First-principles data

- Hf2WTiO8 [C2], V_Hf^0, 36-atom supercell: PBEsol density of states within about 0.4 eV of the Fermi level 0.261 states/eV per atom, spin polarisation near the Fermi level 4.44 %, net spin moment of the cell 0.185 μB, largest spin moment on one atom 0.075 μB
- ZrTiPd2(110) surface [P4/mmm], t_film = 6.5 Å: r2SCAN work function 3.87 eV
- Pd4Se [Fdd2]: HSE06 density of states within about 0.4 eV of the Fermi level 0.413 states/eV per atom
- Ag2Cu3Al8 [Cmmm], V_Al^0 (11-fold site), 26-atom supercell: PBEsol density of states within about 0.4 eV of the Fermi level 0.279 states/eV per atom
- Y2S2Te [Immm]: r2SCAN bulk modulus 51 GPa
- Bi2Sb2STe5 [P2/m]: r²SCAN+rVV10 (remark: doubtful: it includes the strain energy of another functional's geometry) formation energy -0.22 eV/atom
- PbCdBr2I2 [P-1]: r²SCAN+rVV10 volume 35.7 Å³/atom
- HfTiSnS6 [P3m1], neutral Hf vacancy, 36-atom cell: r²SCAN+D3(BJ) (remark: doubtful: the moment doesn't fit the electron count, so bands are partly filled on this k-mesh) computed gap between filled and empty levels 0.000 eV
- FrRb2TaTe4(100) surface [I-42m], t_film = 8.7 Å: PBEsol electron affinity 3.45 eV
- GdAl, (110) film, approximately 8 Å thick, with Mg on the outermost Al sites: LDA density of states within about 0.2 eV of the Fermi level 1.357 states/eV per atom, spin polarisation near the Fermi level -15.80 %, largest spin moment on one atom 7.033 μB
- δ′-Ti2N [I41/amd]: MS1 density of states within about 0.4 eV of the Fermi level 0.448 states/eV per atom
- Fe4Pd5 [I4/mmm]: MEAM (force field) volume 13.7 Å³/atom
- Ir3Co(100) surface [Imm2], t_film = 8.1 Å: BEEF-vdW (remark: doubtful: it includes the strain energy of another functional's geometry) surface energy 2.97 J/m2
- stannite Cu2CdGeSe4 [I-42m], Sr_Cd, on 1 of 4 sublattice sites: HSE06 lattice constant a 5.916 Å, lattice constant c 10.94 Å, mean distance from the doped site to its 4 nearest neighbours 2.905 Å, change in volume per atom 2.293 %
- WMo2Se3Te3 [Cm]: r²SCAN+D3(BJ) (remark: doubtful) mean electron effective mass 0.56 m_e
- InAlGa3BP6 [Cm]: MACE-MPA-0 (machine-learned potential) bulk modulus 81 GPa
- PtNi2Cu3(010) surface [Cm], t_film = 3.9 Å: vdW-DF-C09 (remark: doubtful: it includes the strain energy of another functional's geometry) surface energy 2.75 J/m2
- CaAgAuSiS4 [C2]: PET-OMAD-S (machine-learned potential) (remark: doubtful: it relaxed to a cell whose proportions differ from the given one's by over 8%) energy of mixing from CaAu2SiS4 and CaAg2SiS4 in the I222 structure 4.485 meV/atom
- Hf7C3 [R-3m], V_C^0 (site 2 of 2), Hf-rich environment, 30 atoms per supercell: PBEsol formation energy 0.45 eV
- Mg2Sc3Hf [P4/mmm]: r2SCAN (remark: doubtful) Poisson's ratio (Hill average) 0.235
- Ti2Mo [I4/mmm]: r2SCAN volume 16.4 Å³/atom
- USb [Pm-3m], (110) surface, 7.8 Å film: PBEsol work function 3.78 eV
- NbPt3 [P21/m], Bi substituting for Nb (site 2 of 2), 1 in 8: HSE06 density of states within about 0.4 eV of the Fermi level 0.324 states/eV per atom
- Pt2PTe3 [P-3m1]: r2SCAN volume 23.7 Å³/atom
- Nb2Te3(110) surface [P21/m], t_film = 9.5 Å: HISS computed band gap 0.73 eV
- Ga3Al2B10P15 [P1], close dopant pair: HSE06 computed widest gap near the Fermi level 1.385 eV, computed gap between filled and empty levels 1.385 eV
- Mg2Y3In(11-20) surface [P-3m1], t_film = 10.6 Å: HSE06 (remark: doubtful: it includes the strain energy of another functional's geometry) surface energy 1.07 J/m2
- Hf6PdIn2 [P-62m], Hf_i^0, 27-site supercell, all Δμ = 0 relative to the elemental phases: PET-OMAD-S (machine-learned potential) formation energy 3.99 eV
- Ca2RuSi2 [C2/m]: r2SCAN volume 20.8 Å³/atom
- Nb2Ru3Al(101) surface [P4/mmm], t_film = 11.7 Å: optB86b-vdW density of states within about 0.2 eV of the Fermi level 0.645 states/eV per atom
- LiYW2O8 [P2/c], Pb_Li, on 1 of 4 sublattice sites: N12 computed widest gap near the Fermi level 2.687 eV, computed gap between filled and empty levels 0.000 eV
- In4P3As [Pmm2], S_As, on 1 of 4 sublattice sites: r2SCAN substitution energy 0.30 eV